First-principles data

Task: estimate the PBE result for rhombohedral ReMo₃Hf₂ in R3̄m.
Answer: energy of formation -0.23 eV/atom

Q: What does VASP (RPBE) give for Os(0001) at −1% strain, 25 °C, 10 Pa?
A: The lowest exchange energy with the second layer is 0.00 eV, the barrier of O + H is 1.45 eV, the barrier of OH + H is 0.93 eV and the log10 of the cleaning time in seconds is 11.0.